formula & space group & system & method & remark & volume [Å³ per atom] \\
\hline
monoclinic BiAg$_{2}$AsO$_{6}$ & C2, monoclinic & -1.2% strain applied along the [100] axis & PBEsol & - & 13.6 \\
TiNb2Mo3 & Cmmm & - & PBEsol & - & 16.0 \\
wolframite-type MoNiO$_{4}$ & P2/c, monoclinic & - & PBEsol & not the ground state & 10.2 \\
tetragonal PbLaO$_{2}$Br & I4mm, tetragonal & - & r2SCAN & - & 22.3 \\